Computed values

Compound & Symmetry & Case & Method & Remark & Result \\
\hline
Pd2GeSi & P21 & +1.6% biaxial strain in the (001) plane, other dimensions held & PBEsol & - & average nearest-neighbor distance 2.507 angstrom; shortest center-to-vertex distance in the Ge coordination polyhedron 2.638 angstrom; d_max from Ge to its first coordination shell 3.401 angstrom \\
trigonal MgGe2TiO5 & No. 156 & same cell size and shape as MgGe2HfO5 & r²SCAN+rVV10 & - & average nearest-neighbor distance 1.995 angstrom; avg. NN distance at the Ti site (6 neighbors) 2.035 angstrom \\
trigonal HfTeSe & No. 164 & +0.75% [1-100]/[11-20] shear strain & PBE+D3(BJ) & - & average nearest-neighbor distance 2.765 angstrom; shortest center-to-vertex distance in the Se coordination polyhedron 2.675 angstrom; d_max from Se to its first coordination shell 2.688 angstrom \\
tetragonal ordered Ge0.5Si0.5O2 & No. 82 & (001) biaxial strain, ε = -2% & PBEsol & doubtful & average nearest-neighbor distance 1.661 angstrom \\
WGeSi & Cm & +1.6% uniaxial strain along [001], other dimensions held & PBEsol & - & average nearest-neighbor distance 2.632 angstrom; shortest center-to-vertex distance in the W coordination polyhedron 2.606 angstrom; d_max from W to its first coordination shell 2.750 angstrom \\
MnAu & Pm-3m & on the lattice of MnZn & PBEsol & - & average nearest-neighbor distance 2.547 angstrom; avg. NN distance at the Au site (8 neighbors) 2.547 angstrom \\
SnCdO2 & P4/nmm & on the lattice of SnMgO2 & PBE+D3(BJ) & - & average nearest-neighbor distance 2.211 angstrom; avg. NN distance at the Cd site (4 neighbors) 2.203 angstrom \\
monoclinic hafnium dioxide & - & +5.4% [001]/[010] shear strain & PBE & - & average nearest-neighbor distance 2.069 angstrom; shortest center-to-vertex distance in the Hf coordination polyhedron 2.033 angstrom; d_max from Hf to its first coordination shell 2.353 angstrom \\
Ba2ZrTiO6 & P4/mmm & -2.25% biaxial strain in the (001) plane, other dimensions held & PBE & - & average nearest-neighbor distance 2.167 angstrom; shortest center-to-vertex distance in the Zr coordination polyhedron 2.072 angstrom; d_max from Zr to its first coordination shell 2.075 angstrom \\
monoclinic CoAu2AgSn4 & No. 10 & ε = +1% along [010], all other strain components zero & PBEsol & - & average nearest-neighbor distance 2.657 angstrom; shortest center-to-vertex distance in the Ag coordination polyhedron 2.706 angstrom; d_max from Ag to its first coordination shell 2.835 angstrom \\
orthorhombic Ge2N2O & No. 36 & +3% axial strain in the [010] direction & PBEsol & doubtful & average nearest-neighbor distance 1.804 angstrom; shortest center-to-vertex distance in the N coordination polyhedron 1.838 angstrom \\
WSe2 & - & sheet, -1% biaxial strain in its plane & PBE & - & average nearest-neighbor distance 2.542 angstrom; out-of-plane distance between the outermost atoms 3.386 angstrom; shortest center-to-vertex distance in the Se coordination polyhedron 2.542 angstrom; d_max from Se to its first coordination shell 2.542 angstrom \\
orthorhombic ordered Hf0.25Zr0.75O2 & No. 65 & same cell size and shape as HfSn3O8 & r2SCAN & - & average nearest-neighbor distance 2.060 angstrom; avg. NN distance at the Zr site (6 neighbors) 2.078 angstrom \\
trigonal TiTa2AlC2 & No. 156 & +2.25% [11-20]/[0001] shear strain & PBEsol & - & average nearest-neighbor distance 2.242 angstrom; shortest center-to-vertex distance in the Ta coordination polyhedron 2.128 angstrom; d_max from Ta to its first coordination shell 2.236 angstrom \\
hexagonal HfSiO4 (hafnium(IV) silicate) & No. 186 & same cell size and shape as GeSiO4 & PBEsol & - & average nearest-neighbor distance 1.571 angstrom; avg. NN distance at the Hf site (4 neighbors) 1.804 angstrom \\
orthorhombic Al3AsSb2 & No. 44 & (001) plane strained biaxially by +2.4%, remaining dimensions unchanged & LDA & - & average nearest-neighbor distance 2.559 angstrom; shortest center-to-vertex distance in the Sb coordination polyhedron 2.672 angstrom; d_max from Sb to its first coordination shell 2.698 angstrom \\
HfSe2 (hafnium(IV) selenide) & - & ultrathin sheet, -1% equibiaxial in-plane strain & PBEsol & - & average nearest-neighbor distance 2.666 angstrom; out-of-plane distance between the outermost atoms 3.366 angstrom; shortest center-to-vertex distance in the Se coordination polyhedron 2.666 angstrom; d_max from Se to its first coordination shell 2.666 angstrom \\
NiSnNb2O8 & C2/m & on the lattice of NiSnV2O8 & PBE & - & average nearest-neighbor distance 1.869 angstrom; avg. NN distance at the Nb site (4 neighbors) 1.856 angstrom \\
AuO2 & Fd-3m & - & PBE & doubtful & average nearest-neighbor distance 2.141 angstrom; cell length a 9.365 angstrom; avg. NN distance at the Au site (6 neighbors) 2.141 angstrom \\
CdZn3SO3 & Pm & +1.5% biaxial strain in the (001) plane, other dimensions held & PBEsol & - & average nearest-neighbor distance 2.042 angstrom; shortest center-to-vertex distance in the Cd coordination polyhedron 2.186 angstrom; d_max from Cd to its first coordination shell 2.572 angstrom \\
wurtzite AlN & P63mc & +1% uniaxial strain along [1-100], other dimensions held & PBEsol & - & average nearest-neighbor distance 1.898 angstrom; shortest center-to-vertex distance in the Al coordination polyhedron 1.898 angstrom; d_max from Al to its first coordination shell 1.908 angstrom \\
trigonal ordered HfS1.2Se0.8 & No. 156 & (0001) plane strained biaxially by +2%, remaining dimensions unchanged & PBE+D3(BJ) & - & average nearest-neighbor distance 2.600 angstrom; shortest center-to-vertex distance in the S coordination polyhedron 2.553 angstrom; d_max from S to its first coordination shell 2.568 angstrom \\
cubic MgAg3 & No. 221 & same cell size and shape as MgPd3 & PBEsol & - & average nearest-neighbor distance 2.762 angstrom; avg. NN distance at the Ag site (12 neighbors) 2.762 angstrom \\
GeSb2Te4 (GST-124) & - & ultrathin sheet, +1% uniaxial strain along the shortest lattice vector & PBE & - & average nearest-neighbor distance 3.006 angstrom; out-of-plane distance between the outermost atoms 10.84 angstrom; shortest center-to-vertex distance in the Ge coordination polyhedron 3.008 angstrom; d_max from Ge to its first coordination shell 3.017 angstrom; lateral strain ε_lat (in-plane) -0.267 % \\